Calculations on a Sb-for-Sn substitution (Sb_Sn) in SnSi3C2Ge2 in P3m1 (1 in 4) with DFT-LDA (remark: doubtful: it includes the strain energy of another functional's geometry) yield a substitution energy E_sub of 1.6 eV. Calculations on a Na-for-Sr substitution (Na_Sr) in SrLi2 in Fd-3m (1 in 16) with r²SCAN (remark: doubtful: it includes the strain energy of another functional's geometry) yield a substitution energy E_sub of 0.1 eV. Calculations on ordered ZnSe0.8Te0.2 in R3m with Stillinger-Weber (force field) yield a bulk modulus B_0 of 74 GPa. Calculations on the (100) surface of t-ZrO2 (3.6 Å film) with RPBE yield an ionization energy of 5.8 eV. Calculations on a neutral La vacancy in La2BiO2 in I4/mmm (25-atom cell, from the pure elements) with SCAN (remark: doubtful: it includes the strain energy of another functional's geometry) yield an E_f of 7.9 eV. Calculations on the (111) surface of Fe in Fm-3m (7.9 Å film) with r²SCAN (remark: doubtful) yield an electron work function of 5.2 eV. As measured, Fe (bcc, Im-3m) has a work function of 4.81 eV (single crystal, (111) face, photoemission). Calculations on the (10-10) surface of Pb3STe2 in P-3m1 (3.9 Å film) with GGA-PBE yield an ionization energy of 4.1 eV. Calculations on NbYO4 in P2/c with WC yield a calculated band-gap energy of 3.4 eV. As measured, NbYO4 (C2/c) has an optical gap of 4.4 eV (luminescence excitation spectrum). With GGA-PBE, we obtain for Lu2Y2S3O3 in C2 a calculated band-gap energy of 3.0 eV. Calculations on RhCd2 in P4/mmm (under -0.8% of biaxial strain in the (001) plane) with r²SCAN+rVV10 yield a density of states N(E) averaged over approximately E_F ± 0.4 eV of 0.355 states/eV per atom. Calculations on neutral antisite Ge on the W sublattice (Ge_W) in TiWSiGe in Pmm2 (32-atom cell) with r²SCAN yield an average outward displacement of the defect's nearest neighbors of 0.028 Å and a displacement d_max of the most displaced host atom of 0.158 Å. Calculations on a neutral vacant Se site (Va_Se) (next to 3 Ti) in PtTiSe4 in P-3m1 (24-atom cell) with PBE+D3(BJ) yield an average outward displacement of the defect's nearest neighbors of 0.268 Å and a displacement d_max of the most displaced host atom of 0.286 Å. Calculations on the (010) surface of Ta2ZrC3 in Immm (6.8 Å film) with r²SCAN yield a density of states N(E) averaged over approximately E_F ± 0.2 eV of 0.192 states/eV per atom. Calculations on a (010) film of Al3Ag (about 12 Å thick ({110} on the underlying cubic axes), with Ni for the outermost Ag) with r²SCAN+rVV10 yield an electron work function of 4.3 eV. Calculations on the (110) surface of ordered Ta0.5Nb0.5C in P4/mmm (8.9 Å film) with GGA-PBEsol (remark: doubtful) yield a density of states N(E) averaged over approximately E_F ± 0.2 eV of 0.422 states/eV per atom. With PET-OMAD-S (machine-learned potential), we obtain for Pt5Rh3 in I4/mmm a V/N of 14 Å3/atom. Calculations on W2MoS6 in Cm with PBE+D3(BJ) yield a calculated minimum direct band gap of 1.447 eV. Calculations on the (110) surface of SnS in Pnma (3.8 Å film) with WC yield an ionization energy of 5.1 eV. As measured, SnS (Pnma) has an ionisation energy of 4.71 eV (single crystal, 300 K, XPS). With GGA-PBEsol, we obtain for Ga2AlTiO6 in R3 a crystallographic density D_x of 5.315 g/cm³, an average nearest-neighbor distance of 1.918 Å, an a-axis length of 4.992 Å, a unit cell dimension c of 13.47 Å, a mean nearest-neighbour (NN) distance of aluminum for a coordination number of 6 of 1.927 Å and a mean nearest-neighbour (NN) distance of gallium for a coordination number of 6 of 2.026 Å. Calculations on a sheet of PtSnS2Se2 in Pm (2 layers) with PBE+D3(BJ) yield an average nearest-neighbor distance of 2.478 Å, a vertical distance between the top and bottom atoms of 8.324 Å and an average spacing between adjacent layers of 5.398 Å. Calculations on a neutral vacant Si site (Va_Si) (site 1 of 3) in ordered Ge0.4Si0.6C in R3m (40-atom cell) with GGA-PBE (remark: doubtful) yield a M_tot per cell of 0.254 μ_B and a highest spin magnetic moment among all atomic sites of 0.486 μ_B. Calculations on the (100) surface of Ni4MoV in C2/m (8.4 Å film) with GGA-PBE yield a calculated band-gap energy of 0.0 eV. Calculations on the (11-20) surface of AgCo in P-6m2 (6.7 Å film) with GGA-PBE yield an electron work function of 4.0 eV. Calculations on the (11-20) surface of InGaAsBi in R3m (13.2 Å film) with PBE0 yield a calculated minimum direct band gap of 1.274 eV.